First-principles data

Crystal; Space group; Case; Theory; Result
Sn2CuNiLa; P4/nmm, No. 129; (101) face, no spin; r2SCAN; γ_surf 1.13 J m⁻²
Sr2BaO3; P-3m1, No. 164; -; derived from HSE06, and from the study of self-trapping (r2SCAN, with the carrier's self-interaction removed), with any spin-orbit correction; calculated band gap (including any spin-orbit correction) minus the self-trapped hole level depth 2.75 eV